Computed values

Compound & System & Functional & Remark & Result \\
\hline
NbB2/Si(110) Schottky contact & - & r²SCAN & - & specific interfacial energy 1.07 J/m^2 \\
monolayer MoS2 covered by amorphous Zr0.1Ti0.9O2 & - & dielectric-dependent PBE0 & a learned potential made the glass; this method failed its lab check & calculated insulator band gap 4.836 eV \\
largely disordered Tl3Mg on an amorphous Al2O3 substrate, with 2 O/nm² at the interface & - & r²SCAN with HSE06 band edges & a learned potential made the glass; doubtful & Φ_Bp 4.177 eV \\
4H-SiC covered by amorphous Mg0.8Hf0.2O1.2 & - & dielectric-dependent PBE0 & a learned potential made the glass & calculated insulator band gap 5.937 eV \\
Ge_Al or Ge_Ga at the Al0.25Ga0.75N/GaN(0001) interface & 2.85×10¹⁴ cm⁻² & HSE06 & - & substitutional impurity energy on the gallium site in the bulk region of GaN, referenced to the principal interface site -0.04 eV; energy relative to the main interface site (Ga site, third atomic layer of GaN) 0.00 eV; energy on the Ga site in the first atomic layer of GaN relative to the main interface site 0.02 eV; substitutional impurity energy on the aluminum site in the bulk region of Al0.25Ga0.75N, referenced to the principal interface site 0.03 eV \\
P63/mmc Pr(0001) on P-4m2 CdZnTe2(100) [zincblende (110)] & - & r²SCAN+rVV10 & - & shortest nearest-neighbor distance across the interface 3.05 Å; potential step due to the interface dipole -0.75 eV \\
R-3m KLuS2(10-14) on I4/mmm KrF2(112) & - & r²SCAN+rVV10 & - & ideal work of separation 0.95 J/m^2; shortest nearest-neighbor distance across the interface 1.94 Å; potential step due to the interface dipole -2.63 eV \\
CoSi2(110) [Fm-3m] on a BiVO4(010) [Pbcn] substrate & - & r²SCAN+rVV10 & - & shortest nearest-neighbor distance across the interface 1.71 Å; potential step due to the interface dipole -0.18 eV \\
interstitial Cl at the Si0.5Ge0.5/Si(110) interface & 0.6×10¹⁴ cm⁻² & r²SCAN & the alloy is an ordered stand-in & segregation energy relative to bulk silicon -0.24 eV; bulk-to-interface segregation energy ΔE_seg (Si0.5Ge0.5 bulk reference) 0.04 eV \\
Pm-3m ScF3(110) on P31c Si3N4(10-10) & - & r²SCAN+rVV10 & - & ideal work of separation 2.68 J/m^2; shortest nearest-neighbor distance across the interface 1.65 Å; potential step due to the interface dipole 0.59 eV \\
I-42d AgAlSe2(101) on F-43m CdSe(110) & - & r²SCAN+rVV10 with HSE06 band edges & - & E_v(AgAlSe2) - E_v(CdSe) 0.08 eV; E_c(AgAlSe2) - E_c(CdSe) 1.00 eV \\
In0.25Al0.75As/AlAs0.875P0.125 on Al0.875Ga0.125As(001) & - & HSE06 with spin–orbit coupling & - & E_c(AlAs0.875P0.125) - E_c(In0.25Al0.75As) -0.144 eV; E_v(In0.25Al0.75As) - E_v(AlAs0.875P0.125) 0.286 eV; calculated band gap of In0.25Al0.75As 1.811 eV; calculated band gap of AlAs0.875P0.125 1.953 eV \\